Computed values

Cu (Fm-3m), cleavage through a sheet of Ag on Cu sites in the (100) plane, 3.92 Ag per nm² or 1 per 4 primitive cells of the plane, neutral cell, cut between atomic planes 1.79 Å apart
functional: RPBE on rescaled r2SCAN geometries
remark: not checked against measurements
relaxed work of separation (both faces together): 2.15 J/m²

Mg (P63/mmc), cleavage on the (01-12) plane, cut between atomic planes 0.63 Å apart
functional: PBEsol on rescaled r2SCAN geometries
remark: not checked against measurements
relaxed work of separation (both faces together, in the 1×1 cell): 1.57 J/m²
rigid work of separation (both faces together, unrelaxed): 1.586 J/m²
peak traction (in rigid separation, estimated at r2SCAN's peak opening): 7.62 GPa

HfN (Fm-3m), cleavage on the (111) plane, with a stepped cut in a cell of 3.20 × 5.54 Å
functional: RPBE on rescaled r2SCAN geometries
remark: not checked against measurements; may be of another magnetic state
relaxed work of separation (both faces together, for the lowest structure found in r2SCAN): 4.11 J/m²

ZnCu (Pm-3m), cleavage along the (111) plane, with a stepped cut in a cell of 4.13 × 7.15 Å
functional: DFT (r2SCAN)
remark: not checked against measurements; may depend on the slab's thickness
relaxed work of separation (both faces together, for the lowest structure found in r2SCAN): 3.08 J/m²

dititanium nitride (P42/mnm), cleavage along the (100) plane, anti-rutile-type structure, with a stepped cut in a cell of 3.02 × 9.87 Å
functional: r2SCAN+rVV10 on r2SCAN geometries
remark: not checked against measurements; r2SCAN probably overstates the clean faces' magnetism
relaxed work of separation (both faces together, for the lowest structure found in r2SCAN): 6.08 J/m²

silicon (Fd-3m), cleavage along the (110) plane, cut between atomic planes 1.92 Å apart
functional: DFT (r2SCAN)
remark: not checked against measurements; the clean faces are a reconstruction, which may need heat to form
relaxed work of separation (both faces together, in the 1×1 cell): 3.47 J/m²

tantalum nitride (Fm-3m), cleavage along the (100) plane, with a stepped cut in a cell of 3.11 × 6.22 Å
functional: r2SCAN+rVV10 on r2SCAN geometries
remark: not checked against measurements; in r2SCAN the structure is unstable, or nearly so, even before it's strained; may depend on the slab's thickness; r2SCAN probably overstates the clean faces' magnetism; the clean faces are a reconstruction, which may need heat to form; the slab has begun to turn into another phase
relaxed work of separation (both faces together, for the lowest structure found in r2SCAN): 1.891 J/m²

ZrO2 (P42/nmc), cleavage on the (101) plane, tetragonal structure, cut between atomic planes 1.17 Å apart, with O outermost on both sides, reconstructed in a cell of 3.60 × 12.70 Å
functional: r2SCAN+rVV10 on r2SCAN geometries
remark: not checked against measurements
relaxed work of separation (both faces together, for the lowest structure found in r2SCAN): 2.93 J/m²